HSE run on delta′-dititanium nitride in I41/amd, biaxially strained by +1% in the (001) plane finished: lowest ω_opt(Γ) (< 0 if imaginary) = 225.4 1/cm